{"compound": "amorphous InGaZnO4 generated with a cooling rate of 270 K/ps", "system": "O atom (bonded to 3 In and 1 Ga; 2.39 Å from the defect) at an O vacancy (charge +2; the missing O was bonded to 1 In and 2 Ga; nearest metals Ga at 2.1 Å, In at 2.2 Å, Ga at 2.4 Å, Zn at 3.0 Å and Ga at 3.0 Å)", "method": "r2SCAN", "remark": "not checked against measurements; a learned potential made the glass; includes a lasting rearrangement of the glass; without the cell's charged background, about 0.2 eV higher per unit of positive charge; with the core hole its sign may differ", "initial-state contribution to the O 1s binding energy shift from the average over O atoms in the defect-free film [eV]": 0.57, "initial-state O 1s core-level binding energy shift relative to the same atom in the defect-free structure [eV]": 0.54}
{"compound": "hydroxylated monoclinic ZrO2(-111), with 4.5 bridging OH per nm²", "system": "(cyclopentadienyl)tris(dimethylamido)hafnium adsorbed, 1.33 nm² cell", "method": "transition-state theory on optB88-vdW//r2SCAN+rVV10", "remark": "not checked against measurements; a lower, reacted state exists; includes a rearrangement of the surface", "Arrhenius E_a for molecular desorption at 250 °C [eV]": 1.12, "decadic logarithm of the molecular desorption rate constant in s⁻¹ at 150 °C": 9.5, "decadic logarithm of the molecular desorption rate constant in s⁻¹ at 250 °C": 12.1}
{"compound": "H3O⁺-assisted hydrolysis of SiF3–OSiF3 (a cluster mimicking SiO2) at the Si–O bond in water", "system": "3 additional explicit water molecules, 1 M etchant, associative mechanism", "method": "PBE0-D3(BJ)/SMD//B3LYP-D4", "remark": "this method missed its lab check; the change with temperature is unreliable; probably too high, as the hydronium must stay beside the bond", "log10 k (Eyring, per bond, k in s⁻¹, 80 °C, 1 M etchant)": 1.4, "log10 k (Eyring, per bond, k in s⁻¹, 160 °C, 1 M etchant)": 1.5}
{"compound": "clean CoSi2(111) surface with Si–Co–Si trilayer termination", "system": "O atom (bonded to C, and to Si of the surface; one of 2 alike) of intact adsorbed CO2, at a coverage of 0.91/nm²", "method": "r2SCAN ΔSCF on r2SCAN+rVV10 geometries", "remark": "not checked against measurements", "chemical shift of the oxygen 1s binding energy relative to oxygen bonded to carbon in CO2 vapour, corrected by adding the work function of the adsorbate-free surface [eV]": -4.54, "initial-state contribution to the O 1s core-level shift relative to O bonded to C in gas-phase CO2, with the work function of the adsorbate-free surface added [eV]": -0.17, "final-state contribution to the O 1s core-level shift relative to O bonded to C in gas-phase CO2, with the work function of the adsorbate-free surface added [eV]": -4.37}